Simulation summary

formula; space group; system; method; remark; result
α-quartz silica; -; Li–Hf complex (Li_i–Hf_Si), charge state 0, total spin 1/2, approximate point group C2; DFT-HSE06; this charge is never the stable one; "spin population summed over all Hf atoms 0.61 electrons; spin population summed over all Li atoms 0.01 electrons; spin population summed over all O atoms 0.36 electrons; spin population summed over all Si atoms 0.02 electrons"
ferroelectric orthorhombic hafnium oxide; -; Y substitutional on Hf (Y_Hf), charge state 0, total spin 1/2, approximate point group C1; DFT-HSE06; "a lower, rearranged state exists; the defect's images may have set the spin's place; the electron may be partly the host's own"; "spin population summed over all Hf atoms -0.04 electrons; spin population summed over all O atoms 1.04 electrons; spin population summed over all Y atoms 0.00 electrons"
ordered Hf0.5Zr0.5O2; Pc, No. 7; W–La complex (W_Hf–La_Zr), polar orthorhombic phase, alternating Hf/Zr (001) layers, charge state -2, S = 3/2, approximately C1 symmetry; PBEsol on HSE06 geometries; -; "spin population summed over all Hf atoms 0.09 electrons; spin population summed over all La atoms 0.02 electrons; spin population summed over all O atoms 0.75 electrons; spin population summed over all W atoms 1.93 electrons; spin population summed over all Zr atoms 0.21 electrons"